First-principles data

α-cristobalite SiO2(101) with 4.9 Q3 silanols (single Si-OH) per nm², reaction O-Ru(C5H5)* + N2H4 → O-Ru(NHNH2)* + CpH (co-reactant's ligand exchange; following O-H* + RuCp2 → O-Ru(C5H5)* + CpH; the grafted Ru is bonded to one O and one OH of the surface), 1.63 nm² supercell
functional: ωB97M-V//r2SCAN+rVV10
remark: r2SCAN+rVV10 missed its lab check on barriers; a spin crossing wasn't calculated
forward reaction barrier from the adsorbed state: 1.69 eV
TS energy vs. separated reactants: 0.20 eV
activation energy of the reverse reaction starting from an intermediate: 0.48 eV
overall barrier height, largest energy difference between any state and a later, higher one, counting desorption: 4.27 eV